First-principles data

When slip by 1/2[1-10] on (110) in lead telluride (Fm-3m) is calculated with HSE06 on r2SCAN geometries (remark: not checked against measurements; the crystal is soft or unstable, so it depends on the cell's height), the unstable stacking energy, atoms relaxed only perpendicular to the fault plane is 292 mJ/m².
We ran PBEsol on r2SCAN geometries on slip by 1/6[11-2] on (111) in GaN (F-43m) (in the glide set) (remark: not checked against measurements) and found that its unstable stacking energy, atoms relaxed only perpendicular to the fault plane is 1775 mJ/m² and its generalized stacking fault energy (GSFE) at the end of the slip path, relaxed only normal to the fault plane is -46.5 mJ/m².
When slip by 1/2[1-10] on (111) in AlSb (F-43m) (in the shuffle set, under 3% compressive strain along the plane's normal, counting the work against that constant stress) is calculated with LDA on r2SCAN geometries (remark: not checked against measurements), the unstable stacking energy, atoms relaxed only perpendicular to the fault plane is 822 mJ/m².
We ran LDA on r2SCAN geometries on slip by 1/2[1-10] on (111) in zinc sulfide (F-43m) (shuffle-set slip, ε_zz = +3% (z along the slip-plane normal), with the work term for the corresponding constant stress) (remark: not checked against measurements) and found that its γ_us (normal and lateral relaxation) is 912 mJ/m².